r²SCAN+rVV10 gives Rb2K3NaBr6 (C2/m) an electron effective mass of 0.38 m_e. r2SCAN gives ZnRh$_2$Sc (P4/mmm, No. 123) a mean Bader basin volume (Sc) of 9.7 Å³, a mean Bader basin volume (Rh) of 19.1 Å³ and a mean Bader basin volume (Zn) of 11.4 Å³.